| formula | space group | method | result |
|---|---|---|---|
| MnSe4Te | C2/m | r2SCAN+rVV10 | occupied Se 4p band centre relative to EF -2.99 eV |
| In2BiAs | I-42d | r2SCAN+rVV10 | occupied Bi 6p band centre relative to EF -2.34 eV; As 4s orbital occupancy per atom 1.5; occupied As 4s band centre relative to EF -11.04 eV; As 4p orbital occupancy per atom 3.7; occupied As 4p band centre relative to EF -3.04 eV |
| AmCl6CuRb2 | C2/m | r2SCAN+rVV10 | occupied Am 5f band centre relative to EF -0.82 eV; Cl 3p orbital occupancy per atom 5.5; occupied Cl 3p band centre relative to EF -3.82 eV |
| PbTe | Pm-3m | r2SCAN+rVV10 | occupied Te 5p band centre relative to EF -2.01 eV |